Simulation summary

Q: What does HSE06 give for Cd₂S₂SeSn (112̄0) (P3m1, #156) (9.9 Å film)?
A: The theoretical smallest direct gap is 1.139 eV.

Q: What does HSE06 give for SbTi₃ (I4/mmm, #139)?
A: The density of states within about 0.4 eV of the Fermi level is 0.638 states/eV per atom, the spin polarisation near the Fermi level is 16.59 % and the largest spin moment on one atom is 1.015 μB.

Q: What does PBEsol give for La3Rh2Pt7 (C2/m)?
A: The density of states within about 0.4 eV of the Fermi level is 0.748 states/eV per atom.

Q: What does HSE06 give for Lu on the Y site (Lu_Y) in As₂CuY₂ (P6₃/mmc, #194) (1 in 12)?
A: The substitution energy is 0.35 eV.

Task: estimate the PBEsol result for Sb substituting for Si in Co7Si (Fm-3m) (1 in 4).
Answer: substitution energy 1.70 eV

Q: What does rMS-RPBEl give for the (110) surface of VCr2Mn (F-43m) (10.0 Å film) (remark: doubtful)?
A: The theoretical band gap is 0.00 eV.

Q: What does PBEsol give for AuPb₃ (101) (I4̄2m, #121) (8.0 Å film)?
A: The mean distance to the nearest neighbour is 2.946 Å, the distance between the film's outermost nuclei is 6.135 Å and the shortest distance between two atoms is 2.870 Å.

Q: What does LDA give for AsSn₃Te₂ (110) (I4/mmm, #139) (9.1 Å film)?
A: The density of states within about 0.2 eV of the Fermi level is 0.508 states/eV per atom.

Q: What does HISS give for C₂SeSnV₄ (112̄0) (P6̄m2, #187) (4.6 Å film)?
A: The density of states within about 0.2 eV of the Fermi level is 0.306 states/eV per atom.

Task: estimate the HISS result for Ba₂Bi₂Sn (001) (Immm, #71) (10.2 Å film).
Answer: work function 1.45 eV

Task: estimate the HSE06 result for HgSSe₃Zn₃ (010) (Cm, #8) (6.0 Å film).
Answer: mean distance to the nearest neighbour 2.388 Å, distance between the film's outermost nuclei 4.606 Å and shortest distance between two atoms 2.275 Å

Q: What does SevenNet-l3i5 (machine-learned potential) give for a neutral Sc-on-Ni antisite (11-fold site) in YSc3Ni4 (R-3m) (32-atom cell, from the pure elements)?
A: The formation energy is 1.84 eV.

Task: estimate the PET-OMat-S (machine-learned potential) result for a neutral vacant Nb site (Va_Nb) (site 4 of 4) in As₃Nb₄P₃Ta₂ (Cm, #8) (36-atom cell, from the pure elements).
Answer: formation energy 3.23 eV

Q: What does r²SCAN give for Ge₂LaPdZn (100) (I4̄m2, #119) (8.4 Å film)?
A: The work function is 3.85 eV.

Q: What does LDA give for V substituting for Zn in ZnTe (F-43m) (25% V)?
A: The net spin moment of the cell is 3 μB and the largest spin moment on one atom is 2.351 μB.

Task: estimate the r²SCAN result for a neutral vacant Au site (Va_Au) (next to 8 Au and 4 Zn) in Ag₄Au₅Zn₄ (P1̄, #2) (26-atom cell).
Answer: mean outward shift of the defect site's first shell of neighbours -0.082 Å and largest shift of a host atom 0.189 Å

Task: estimate the revTPSS result for a neutral K vacancy in KNaS (P4/nmm) (24-atom cell).
Answer: theoretical widest gap near the Fermi level 2.877 eV and theoretical gap between filled and empty levels 0.000 eV

Task: estimate the r²SCAN result for a neutral vacant Pt site (Va_Pt) (site 4 of 5) in MoPt₁₄V (P4/mmm, #123) (32-atom cell).
Answer: density of states within about 0.4 eV of the Fermi level 0.955 states/eV per atom, spin polarisation near the Fermi level 12.03 %, net spin moment of the cell 1.821 μB and largest spin moment on one atom 1.386 μB

Q: What does LDA give for a neutral vacant Ge site (Va_Ge) in Ge₂PV₆ (P31m, #157) (27-atom cell, from the pure elements) (remark: doubtful: it includes the strain energy of another functional's geometry)?
A: The formation energy is 3.12 eV.

Task: estimate the r²SCAN result for a neutral vacant O site (Va_O) (site 1 of 3) in InO₃Sc (R3m, #160) (35-atom cell).
Answer: theoretical widest gap near the Fermi level 1.938 eV and theoretical gap between filled and empty levels 0.986 eV

Q: What does PBEsol give for AuIn₃ (Fm3̄m, #225)?
A: The density of states within about 0.4 eV of the Fermi level is 0.409 states/eV per atom and the highest zone-centre vibration of the computed cell is 100.3 cm⁻¹.

Task: estimate the PBEsol result for BaCu2GaS4 (I-42m).
Answer: density of states within about 0.2 eV of the Fermi level 0.454 states/eV per atom, shear modulus (Hill average) 23.17 GPa, Young's modulus (Hill average) 62.28 GPa, elastic constant C11 116.2 GPa, elastic constant C12 75.06 GPa and elastic constant C13 48.71 GPa

Q: What does r2SCAN+D3(BJ) give for a neutral vacant B site (Va_B) (site 1 of 5) in Al₃B₅N₅P₃ (Cm, #8) (32-atom cell) (remark: doubtful: the cell, or its vacuum, may be too small for this result)?
A: The mean outward shift of the defect site's first shell of neighbours is 0.672 Å and the largest shift of a host atom is 0.868 Å.

Q: What does LDA give for TlO4Br (Pnma)?
A: The volume is 15.8 Å³ per atom.